1. amorphous SiO2 with 4.1 OH per nm², H2O adsorbed on a full inhibitor layer of (dimethylamino)dimethyl(octyl)silane (bound by SiMe2(nOct)(NMe2) + H* → SiC10H23* + C2H7N; 2.8 per nm²), 1.45 nm² cell: r²SCAN+rVV10 (remark: one patch of a glass that a learned potential made; the reference surface relaxed to a lower form; the slab has a lower form) adsorption-induced change in cell dipole moment, positive with the positive end outward -0.17 e Å, ZPE correction to the adsorption energy 0.07 eV, entropy change upon adsorption within the harmonic approximation, T = 250 °C, p = 1 bar -122 J/(mol K)
2. clean (110) facet of W, reaction MoCl5 → MoCl4* + Cl* at a full inhibitor layer of (3-aminopropyl)triethoxysilane (bound by APTES → SiC7H18NO2* + C2H5O*; 1.3 per nm²), less one molecule per cell,, 1.48 nm² surface unit cell: rev-vdW-DF2//r²SCAN+rVV10 (remark: not checked against measurements) TS energy relative to separated reactants -6.47 eV, transition-state destabilization by the inhibitor (positive if raised), inhibited minus uninhibited surface at their respective best sites -0.33 eV